DFT results

HSE06 predicts that the (112̄0) surface of ordered Mg₀.₄Cd₀.₆S₀.₂Te₀.₈ (space group R3m) (film 4.5 angstroms in thickness) has an E_vac − E_VBM of 6.19 eV.

In the lab, ZnTe (F-43m) shows an ionisation energy of 5.79 eV. vdW-DF2 gives the (100) surface of zinc telluride (space group P4₂/mnm) (film 7.4 angstroms in thickness) an E_vac − E_VBM of 5.40 eV.